r²SCAN run on orthorhombic Bi3InS6 (Cmc21, orthorhombic), neutral Bi vacancy (site 1 of 2), 40 atoms per supercell, pure elements as reference finished: formation energy = 3.86 eV